BaZrGeO5 (space group C2/c) was studied in DFT (r2SCAN), where its dimensionless Fröhlich coupling strength for electrons equals 2.71, its electron polaron binding energy E_p equals 166 meV, its conduction-band polaron mass equals 1.0 m_e and its average LO phonon energy equals 59 meV.

Within DFT (r2SCAN), Sc2Ir5P2 (space group P4/mmm) is found to have an electrical resistivity along the a axis at 300 K of 21 μΩ cm and a ρ (I ∥ c) at 300 K of 32 μΩ cm.